Computed values

Crystal	Space group	Method	Remark	Magnetic moment [Bohr magnetons per atom]
CuAs<sub>2</sub>O<sub>6</sub>	C2/m	r2SCAN+U	-	0.00
BiCuVO5	P21/c	r2SCAN+rVV10	the magnetic order is undecided	0.12
VC<sub>7</sub>S<sub>2</sub>	P3	r²SCAN	the magnetic order is undecided	0.10
Mg<sub>2</sub>Pd<sub>2</sub>H	Cmce	PBEsol	-	0.00
MnAl3Ge	F-43m	r²SCAN	the magnetic order is undecided	0.17
FeSnAs	P2<sub>1</sub>	r2SCAN+rVV10	the magnetic order is undecided	0.00
Zr<sub>5</sub>B<sub>3</sub>	P-3m1	r²SCAN	-	0.00
BeHgGe<sub>2</sub>As<sub>4</sub>	I-42m	r²SCAN	-	0.00
CuIrO<sub>3</sub>	P2/m	r²SCAN	the magnetic order is undecided	0.03
La<sub>2</sub>VCo<sub>16</sub>	R3m	r²SCAN	-	1.28
W2N3	Cm	r²SCAN	-	0.00
LiCo<sub>2</sub>Rh	C2/m	r²SCAN	-	1.06
CuGa<sub>2</sub>Si<sub>2</sub>N<sub>5</sub>	Cc	r²SCAN	-	0.00
Y<sub>2</sub>C (diyttrium carbide)	P-3m1	r²SCAN	-	0.00
Ti4CrMnInAl	R3m	r²SCAN	-	0.10
RbNdTc<sub>2</sub>O<sub>6</sub>	R3	r²SCAN	4f moments left out	0.00